## Ba1 O8 Ti1 V2 in P-3m1, #164
r2SCAN results
computed minimum direct energy gap: 2.672 eV

## InScO2 in R-3m
PBEsol results
formation energy: -1.71 eV atom⁻¹

## Ir6 W1 Zr1 in P4/mmm, #123
PBEsol results
mean atomic volume: 14.8 Å³ per atom

## Hg4 Mg1 S1 Te4 in I-4m2, #119, under 3 GPa
PBEsol results
mean atomic volume: 30.4 Å³ per atom

## W in Pm-3n, -1.2% biaxial strain in the (110) plane
LDA results
density of states within about 0.2 eV of the Fermi energy: 0.315 states/eV per atom
strain-induced change in total energy: 7.699 meV/atom
⟨σ_∥⟩ (tension positive): -6.635 GPa

## SnHfO3 in R3m
PBEsol results
mean atomic volume: 14.2 Å³ per atom

## Co4 Nb1 Ta4 W2 Zr1 in Amm2, #38, +1.5% biaxial strain parallel to (001), zero out-of-plane strain
r2SCAN results
lowest optical phonon frequency at Γ (imaginary shown as negative): 72.03 cm-1

## In2 O8 Sb1 W1 in Cmmm, #65
PET-MAD-S 1.6 (machine-learned potential) results
mean atomic volume: 12.3 Å³ per atom

## Ge1 Si5 Sn2 in Pmm2, #25
PET-OMat-S (machine-learned potential) results
K_0: 66 GPa

## Cd3 Cu1 in Pmm2, #25
PBEsol results
density of states within about 0.2 eV of the Fermi energy: 0.238 states/eV per atom
Fermi-surface average of v_F: 12.93 10⁵ m/s
polycrystalline shear modulus in the Voigt-Reuss-Hill approximation: 31.14 GPa
Young's modulus E in the Hill approximation: 82.95 GPa
direction-averaged Drude plasma frequency: 8.298 eV
orientation-averaged ρλ product: 10.07 10⁻¹⁶ Ω m²

## Li1 O2 Ta1 in P63/mmc, #194
LDA+U results
computed minimum direct energy gap: 1.935 eV

## Ga2Al3N5 in I4/mmm, +3.6% shear strain between [110] and [001]
r2SCAN results
average nearest-neighbor distance ⟨d_NN⟩: 2.035 Å
shortest Ga–X distance (X in the first shell): 2.058 Å
longest center-to-vertex distance in the Ga coordination polyhedron: 2.082 Å